DFT results

At the r2SCAN+rVV10 level, NH2 adsorbed on fluorinated bixbyite Y2O3(111), with 3.1 bridging F per nm² (coverage 0.52 per nm², intact) shows a shortest N(adsorbate)-Y(surface) bond length of 2.43 Å and a largest change in N-H bond length on adsorption of -0.007 Å.